aqueous species Ti(OH)3–NHTi(OH)3, before any attack on the bond shown by the dash | B3LYP-D4/C-PCM | Ti-N distance (bond to the leaving group) 2.113 Å
transition state in the aqueous cleavage of the Ti-N bond of TiF3-NH2 (a cluster model of the oxidised surface of a nitride of Ti) by water, 3 further explicit waters, in pure water, hydrolysis; at this point: Ti-N breaks | B3LYP-D4/C-PCM | Ti-N distance (bond to the leaving group) 2.994 Å | magnitude of the imaginary frequency 168 cm-1
the intermediate in the aqueous cleavage of the Ti-N bond of TiF3-NH2 (a cluster model of the oxidised surface of a nitride of Ti) by HF, 3 further explicit waters, etchant at 1 mol/L, a path on which the metal first binds the new group; at this point: with the bond whole and a new group other than water on the metal | B3LYP-D4/C-PCM | Ti-N distance (bond to the leaving group) 2.221 Å | Ti-O distance (new bond) 2.115 Å | angle between the new bond and the bond to the leaving group 85 degrees